compound; symmetry; case; functional; remark; result
rhombohedral Al2 Ba1 Cu1; R3̄m; -; HSE06; -; "density of states within about 0.2 eV of the Fermi energy 0.615 states/eV per atom; avg. Fermi velocity vF 5.062 10⁵ m/s"
tetragonal In6 Pt1; P4/mmm; -; PBEsol; doubtful; density of states within about 0.2 eV of the Fermi energy 0.479 states/eV per atom
rhombohedral Cu1 Pt1 Sr1 Zn1; R3m; -; PBEsol; -; "density of states within about 0.2 eV of the Fermi energy 0.387 states/eV per atom; avg. Fermi velocity vF 6.140 10⁵ m/s"
tetragonal Co2 Ni1 Pt1; I4/mmm; -2% (100) biaxial strain; rMS-RPBEl; -; "density of states within about 0.2 eV of the Fermi energy 0.791 states/eV per atom; avg. Fermi velocity vF 3.799 10⁵ m/s; spin polarization near the Fermi level -60.74 %; maximum local spin moment 1.977 μB"
hexagonal Ge1 In1 N2 Zr4; P6̄m2; -; HSE06; -; density of states within about 0.2 eV of the Fermi energy 0.334 states/eV per atom
Nb2PtSi2; Immm; on the lattice of Nb2NiSi2; r2SCAN; -; "density of states within about 0.2 eV of the Fermi energy 0.300 states/eV per atom; free-carrier plasma energy averaged over all directions 3.832 eV; ρ × λ (directional average) 18.63 10⁻¹⁶ Ω m²"
orthorhombic Co1 Pt1 Ru1 W1; Pmmm; constrained to the WRuCoNi lattice; MS-B86bl; -; "density of states within about 0.2 eV of the Fermi energy 0.524 states/eV per atom; avg. Fermi velocity vF 4.030 10⁵ m/s; spin polarization near the Fermi level 13.09 %; maximum local spin moment 0.844 μB"
orthorhombic O2 Pb1 Ti1 Zr1; Cmcm; -; r2SCAN; -; "density of states within about 0.2 eV of the Fermi energy 0.443 states/eV per atom; spin polarization near the Fermi level 66.49 %; maximum local spin moment 0.881 μB"